Simulation summary

Q: What does r2SCAN+rVV10 give for ZnIn4Al2SiP8(10-1) surface in P2 (remark: may be polar)?
A: The γ_surf is 1.00 J/m2.